{"formula": "Pd + Ba system (two neutral atoms in free space)", "case": "lowest electronic state found, relative to the separated-atom limit", "xc": "scalar-relativistic Hartree-Fock", "remark": "not checked against measurements", "pair interaction energy at an interatomic distance of 0.35 Å [eV]": 9348.5, "pair interaction energy at an interatomic distance of 0.4 Å [eV]": 6503.6, "pair interaction energy at an interatomic distance of 0.45 Å [eV]": 4707.9, "pair interaction energy at an interatomic distance of 0.5 Å [eV]": 3486.0, "pair interaction energy at an interatomic distance of 0.6 Å [eV]": 1965.1, "pair interaction energy at an interatomic distance of 0.7 Å [eV]": 1144.7}
{"formula": "I + Bi system (two neutral atoms in free space)", "case": "lowest electronic state found, relative to the separated-atom limit", "xc": "scalar-relativistic r2SCAN", "remark": "not checked against measurements", "pair interaction energy at an interatomic distance of 0.4 Å [eV]": 9323.7, "pair interaction energy at an interatomic distance of 0.45 Å [eV]": 6570.8, "pair interaction energy at an interatomic distance of 0.5 Å [eV]": 4793.3, "pair interaction energy at an interatomic distance of 0.6 Å [eV]": 2698.7, "pair interaction energy at an interatomic distance of 0.7 Å [eV]": 1580.8, "pair interaction energy at an interatomic distance of 0.8 Å [eV]": 974.4}